1. the third transition state in the aqueous cleavage of the Si-N bond of Si(NHSiH3)2(NH2)-NHSiH3 (a cluster model of silicon nitride) by HF with H3PO4, 3 further explicit waters, etchant at 1 mol/L, its parts already together, associative path; at this point: Si-N breaks: ωB97M-V/SMD//B3LYP-D4 Wiberg bond order (WBO) of the silicon–nitrogen bond to the leaving group 0.15, q_IAO(central Si) 1.83 e, IAO charge on the leaving N -0.99 e
2. baddeleyite-type hafnia, complex formed by aluminum at the hafnium position and sulfur at the oxygen position, in its lowest form at each charge: HSE06 (remark: not checked against measurements) formation enthalpy change ΔHf of the defect (q = +3, EF = E_VBM) at -1.5% hydrostatic volumetric strain 25 meV, formation enthalpy change ΔHf of the defect (q = +3, EF = E_VBM) at +1.5% hydrostatic volumetric strain -81 meV, E_form(ε_biax = -2%) − E_form(ε_biax = 0), (001) plane, q = +3, EF = EV 76 meV, E_form(ε_biax = +2%) − E_form(ε_biax = 0), (001) plane, q = +3, EF = EV -268 meV, ΔEf (q = +3, EF = E_VBM) at -1% strain under uniaxial stress along [100] -61 meV, ΔEf (q = +3, EF = E_VBM) at +1% strain under uniaxial stress along [100] 45 meV
3. bare anatase TiO2(101), surface Ti atom (bonded to 5 O, and to F of the adsorbate; 0.4 Å below the adsorbate-free surface's top heavy atom; one of 2 alike) beside reacted XeF2 (split into Xe (with no bond to the surface) and 2 × F (on Ti)), coverage 0.86 per nm²: PBEsol ΔSCF on r2SCAN+rVV10 geometries (remark: its lab check passed, but had no case like this; its calibration, in a metal, may not carry over; other products may be lower; less sure, as electrons probably drifted into a level that the hole pulls down; less sure for a transition metal in a compound) Ti 2p3/2 core-level binding energy (CLBE, from the surface's pre-adsorption vacuum level, aligned to one measured peak) 463.12 eV
4. amorphous SiO2 with 4.1 OH per nm², etch step (*O)SiF3 + HF(g) + NH3(g) → *OH + NH3(g) + SiF4(g) (HF breaking the last Si-O back bond, with NH3 as the proton's relay; once the site has reacted with 2 HF), at a site where one Si atom starts bonded to F at 1.57, F at 1.57, F at 1.57, O at 1.59 Å, 1.45 nm² cell: ωB97M-V//r2SCAN+rVV10 (remark: not checked against measurements; a structure isn't fully relaxed; one patch of a glass that a learned potential made; one site of one small amorphous model; the surface is metastable, as it has a lower form) reaction energy from the separated reactants to the separated products 0.00 eV, overall reaction energy at the most favorable site found, separated reactants to separated products -0.11 eV, reaction energy before product desorption, relative to the separated reactants -0.93 eV
5. H interstitial in 3:1:2 (In:Al:Zn) amorphous In-Al-Zn oxide, mean over 7 sites with 3 In around the hydroxyl's O, Fermi level at the conduction band minimum, against ½H2: HSE06 (remark: a learned potential made the glass; not checked against measurements) energy of formation for charge state +1 -0.74 eV
6. reaction MoH2Cp2* + H* → MoH2(Cp)* + CpH* on Si-terminated Mo5Si3(110): optB88-vdW//rev-vdW-DF2 (remark: this method puts whole depositions too far uphill) energy of reaction with all species adsorbed separately -1.65 eV
7. amorphous In-Ga-Zn oxide (In:Ga:Zn = 1:3:2), Ga atom (bonded to 4 O; 2.86 Å from the defect) at interstitial H (charge -1; as a hydroxyl; nearest metals Zn at 2.6 Å, Zn at 2.7 Å, Ga at 2.7 Å, In at 2.8 Å and Ga at 2.9 Å): HSE06 on r2SCAN geometries (remark: such values missed their lab check; a learned potential made the glass; metals trap two of the electrons, and in HSE06 such forms are almost never as stable as charge +1) C_Q(⁷¹Ga) 10.2 MHz
8. polar o-Hf0.5Zr0.5O2 co-doped on the cation sublattice with Y (3.12%) and P (3.12%), stress-free, one quasi-random Hf15Zr15YPO64 cell, single domain, axis 1 the long one and 3 along the polarization as counted from fluorite: LDA (remark: not checked against measurements) C11 372 GPa, C22 372 GPa, C33 363 GPa, C23 138 GPa, C13 129 GPa, C12 153 GPa
9. zinc-blende ZnSe in F-43m, cubic, niobium at the zinc position: r2SCAN with HSE06 band edges (remark: a further charge may be stable) lowest stable charge state q 0.00 e
10. pristine Ir(111) slab, band of the antisymmetric C-H stretch of CH3 bonded to C (mixed with the symmetric C-H stretch of CH2 bonded to C and Ir; 2 modes per cell) at the reacting site before the step Et* + H* → C2H6 (earlier: C2H6 dissociates at a bond to H), 1.0 nm² cell: rev-vdW-DF2 (remark: such values missed their lab check in r2SCAN+rVV10) intensity-weighted mean harmonic frequency 2944 cm⁻¹
11. Se-doped In2O3 (Ia-3, 6.25% of In sites substituted, 1.9×10²¹ cm⁻³), periodic array of neutral dopants, site beside 6 O, at the undoped r2SCAN lattice, site symmetry 1, no spin-orbit coupling: HSE06 on r2SCAN geometries (remark: this method missed its lab check; another form is close in energy, and other methods may prefer it) shift of the absorption onset to higher energy on filling the rigid bands of the undoped host with as many electrons 1.735 eV, rigid-band conductivity effective mass of the pure host at the same free-electron density 0.440 m₀, ħω_p (unscreened, undoped host in the RBA, equal electron density) 2.45 eV
12. amorphous As2Se3 network, one triplet O2 molecule, at one cell's lowest site, centred 2.86 Å from the nearest atom of the undisturbed glass, closest contact O to Se 3.15 Å: r2SCAN on r2SCAN+rVV10 geometries (remark: not checked against measurements; a learned potential made the glass; the search can miss sites where the gas takes an electron or reacts) E_sol (vs. free gas, < 0 if bound) 0.05 eV